Computed values

compound, theory, ΔV (doped − undoped) [Å^3], residual energy (dopant removed) [eV], magnitude of the residual volume change ΔV_res after dopant removal [Å^3]
silicon contacted by amorphous Ti₀.₅₀Si₀.₅₀ (wide sample 7) with B in place of Si at site 8 of plane 4 (4 neighboring Si atoms), r2SCAN meta-GGA, -12.4, 0.0012, 0.32
"Al for Si in plane 5 (site 1, with 2 Ge and 2 Si as neighbours) at a contact of amorphous Ti0.50(Si,Ge)0.50 on Si0.5Ge0.5, sample 2", r2SCAN meta-GGA, 1.28, 0.00068, 0.13
"gallium impurity occupying silicon site 1 in plane 2, surrounded by 4 Si, at an amorphous Ti₀.₃₃Si₀.₆₇ contact on silicon (sample 2)", r2SCAN meta-GGA, 0.638, 0.00015, 0.46
"phosphorus impurity occupying silicon site 1 in plane 4, surrounded by 4 Si, at an amorphous Ti₀.₃₃Si₀.₆₇ contact on silicon (sample 1)", r2SCAN meta-GGA, -1.08, 0.00067, 0.0033
silicon contacted by amorphous Ti₀.₅₀Si₀.₅₀ (wide sample 5) with As in place of Si at site 1 of plane 4 (4 neighboring Si atoms), r2SCAN meta-GGA, 0.684, 0.0017, 0.14
"antimony impurity occupying silicon site 1 in plane 2, surrounded by 4 Si, at an amorphous Ti₀.₅₀Si₀.₅₀ contact on silicon (sample 15)", r2SCAN meta-GGA, 8.19, 0.00011, 0.025
"B in a void of the film (site 3, with 1 Ti, 2 Ge and 1 Si as neighbours) at a contact of amorphous Ti0.50(Si,Ge)0.50 on Si0.5Ge0.5, sample 4", r2SCAN meta-GGA, 10.1, 0.00081, 0.097
"Sb for Si in plane 5 (site 1, with 4 Si as neighbours) at a contact of amorphous Mo0.33Si0.67 on Si, sample 3", r2SCAN meta-GGA, 8.70, 0.0015, 0.19
substitutional Se on Si site 3 (6 Ti and 2 Si neighbors) in layer 1 of the a-Ti₀.₅₀Si₀.₅₀/Si interface (sample 11), r2SCAN meta-GGA, 3.11, 0.00014, 0.074
substitutional Al on Si site 2 (1 Ti and 4 Si neighbors) in layer 2 of the a-Ti₀.₅₀Si₀.₅₀/Si interface (sample 7), r2SCAN meta-GGA, 1.99, 0.014, 2.2
"antimony impurity occupying silicon site 1 in plane 3, surrounded by 4 Si, at an amorphous Ni₀.₅₀Si₀.₅₀ contact on silicon (sample 3)", r2SCAN meta-GGA, 8.27, 0.0012, 0.23
"In for Si in plane 3 (site 4, with 4 Si as neighbours) at a contact of amorphous Ti0.62Si0.38 on Si, sample 2", r2SCAN meta-GGA, 5.87, 0.00062, 0.19